Computed values

r2SCAN gives Ta9Zn (Cmmm) a density ρ of 15.92 g/cm^3, an E_coh of 7.29 eV/atom and a density of states at the Fermi level of 0.986 per eV per atom.
r2SCAN predicts that Nb2N3 (Pnma) has a rigidity modulus of 147 GPa and a Young's modulus of elasticity of 383 GPa.
DD-RSH-CAM with spin-orbit coupling gives WTeS (Pnnm, orthorhombic) a theoretical minimum direct energy gap less the fundamental gap with the dielectric-dependent range-separated hybrid DD-RSH-CAM of 0.17 eV.
r2SCAN+rVV10 predicts that CsReO4 (Pbcn) has a heat of formation of -2.04 eV/atom. Experiment gives CsReO4 (Pnma) a formation enthalpy of -1076 kJ/mol (298 K).
r2SCAN+rVV10 gives AgBi₂Te₄ (C2/m, monoclinic) a density ρ of 7.77 g/cm^3, a ΔE vs. competing phases of 47 meV/atom and a density of states at the Fermi level of 0.43 per eV per atom.
r2SCAN gives Na5CuHf3Te3O18 (P-1) a density ρ of 5.74 g/cm^3, a ΔE vs. competing phases of 64 meV/atom and an E_coh of 5.00 eV/atom.
r2SCAN gives CaMnO₂ (R-3m, rhombohedral) a heat of formation of -2.53 eV/atom.
r2SCAN gives the (0001) surface of HgSb2O6 (P-31m) a surface energy of 0.57 J/m^2.